First-principles data

## rhombohedral VLi3S3Se (space group R3m)
HSEsol results
calculated energy band gap: 2.86 eV